Calculated properties

According to optB88-vdW, a neutral Co-on-Ni antisite (next to 8 Al, 2 Co and 4 Rh) in Rh3CoNi3Al7 [P1] (28-atom cell, from the pure elements) (remark: doubtful: it includes the strain energy of another functional's geometry) has a ΔEf of -0.09 eV.
According to r2SCAN, a neutral Sc-on-Sn antisite in Sc3Pt2Sn3 [P31m] (24-atom cell, from the pure elements) has a ΔEf of -0.33 eV.
At the r2SCAN+SOC level, a neutral Pd-on-Zn antisite (4-fold site) in Ba2PdZn3Ga4 [P-4m2] (30-atom cell, from the pure elements) (remark: doubtful: it includes the strain energy of another functional's geometry) shows a ΔEf of -0.87 eV.
According to PBEsol+D3, neutral antisite Mg on the Cd sublattice (MgCd) in ordered Mg0.5Cd0.25Zn0.25Te [Cm, monoclinic] (vs. pure elements, 32 atoms/cell) (remark: doubtful: it includes the strain energy of another functional's geometry) has a ΔEf of -0.91 eV.
At the HSE06 level, neutral antisite Cd on the Hg sublattice (CdHg) (site 2 of 2) in Zn3Hg2Cd2Te7 [Cm, monoclinic] (vs. pure elements, 42 atoms/cell) (remark: doubtful: it includes the strain energy of another functional's geometry) shows a ΔEf of -0.62 eV.
At the MACE-MPA-0 (machine-learned potential) level, neutral antisite Ge on the Mn sublattice (GeMn) in MnCoCaGe2 [I-4m2, tetragonal] (vs. pure elements, 25 atoms/cell) shows a ΔEf of 0.98 eV.
According to PBEsol, a neutral Mg vacancy defect (VMg) (site 2 of 2) in YMg6Ca [P-6m2, hexagonal] (vs. pure elements, 48 atoms/cell) has a ΔEf of 1.06 eV.
At the rMS-RPBEl level, a neutral Pd vacancy defect (VPd) (site 3 of 5) in In3Pd12W [P4/mmm, tetragonal] (vs. pure elements, 32 atoms/cell) (remark: doubtful: it includes the strain energy of another functional's geometry) shows a ΔEf of 1.37 eV.
At the PBEsol level, neutral antisite Cu on the Rh sublattice (CuRh) (8-fold site) in Al2CuRh3 [P4/mmm, tetragonal] (vs. pure elements, 24 atoms/cell) shows a ΔEf of 0.44 eV.
According to HSE06, a neutral Cu vacancy defect (VCu) in Cu2AuLa2 [P4/mbm, tetragonal] (vs. pure elements, 30 atoms/cell) (remark: doubtful: it includes the strain energy of another functional's geometry) has a ΔEf of 0.18 eV.
According to PBEsol, a neutral O vacancy defect (VO) (site 3 of 8) in ordered Hf0.25Ti0.75O2 [Cm, monoclinic] (vs. pure elements, 36 atoms/cell) has a ΔEf of 5.11 eV.
At the r2SCAN-L level, a neutral S interstitial (S_i) in In2HgS4 [I41/amd, tetragonal] (vs. pure elements, 28 atoms/cell) (remark: doubtful: it includes the strain energy of another functional's geometry) shows a ΔEf of 1.50 eV.
According to PBEsol, a neutral As vacancy defect (VAs) in Ga3AsSb2 [Pmm2, orthorhombic] (vs. pure elements, 24 atoms/cell) (remark: doubtful: a label or description may not fit the structure that was computed) has a ΔEf of 2.62 eV.
At the HSE06 level, a neutral Cu interstitial (Cu_i) in H4CoO2Br2 [C2/m, monoclinic] (vs. pure elements, 27 atoms/cell) (remark: doubtful: it includes the strain energy of another functional's geometry) shows a ΔEf of 2.14 eV.
According to r2SCAN+D3(BJ), a neutral Ga vacancy defect (VGa) (site 2 of 4) in Al2Ga4P3Sb3 [P3m1, trigonal] (vs. pure elements, 36 atoms/cell) (remark: doubtful: it includes the strain energy of another functional's geometry) has a ΔEf of 2.03 eV.
According to r2SCAN, a neutral O interstitial in Zr4TaNb3N8 [Amm2] (32-atom cell, from the pure elements) has a ΔEf of -0.32 eV.
According to PET-OMat-S (machine-learned potential), a neutral Bi vacancy defect (VBi) in Bi4SnCa2 [I4/mmm, tetragonal] (vs. pure elements, 28 atoms/cell) has a ΔEf of 0.53 eV.
At the PET-OMat-S (machine-learned potential) level, a neutral Co vacancy defect (VCo) (next to 4 Co and 8 Mn) in PtCo4Mn3 [P4mm, tetragonal] (vs. pure elements, 32 atoms/cell) shows a ΔEf of 2.18 eV.
According to PBEsol, a neutral Na-on-Hg antisite in NaBaHgBi [F-43m] (32-atom cell, from the pure elements) has a ΔEf of 0.65 eV.
According to MACE-MPA-0 (machine-learned potential), neutral antisite Ni on the Sb sublattice (NiSb) (site 3 of 3) in Ni3La2MgSb4 [P-4m2, tetragonal] (vs. pure elements, 30 atoms/cell) has a ΔEf of 1.70 eV.
According to BEEF-vdW, a neutral Ca-on-Zr antisite in CaZrF6 [Cmme] (32-atom cell, from the pure elements) (remark: doubtful: it includes the strain energy of another functional's geometry) has a ΔEf of 8.55 eV.
According to r2SCAN, a neutral K vacancy defect (VK) in TiKF2Cl2 [P4/mmm, tetragonal] (vs. pure elements, 24 atoms/cell) (remark: doubtful: the cells may be in different spin or electronic states, so their differences needn't come from the stated change) has a ΔEf of 2.79 eV.
At the AM05 level, neutral antisite Na on the K sublattice (NaK) (site 1 of 2) in GaNaK2I4 [P2/m, monoclinic] (vs. pure elements, 32 atoms/cell) (remark: doubtful: it includes the strain energy of another functional's geometry) shows a ΔEf of 0.49 eV.
At the HSE06 level, a neutral C interstitial (C_i) in Al3Nb2Hf4C3 [C2/c, monoclinic] (vs. pure elements, 24 atoms/cell) (remark: doubtful: it includes the strain energy of another functional's geometry) shows a ΔEf of 1.39 eV.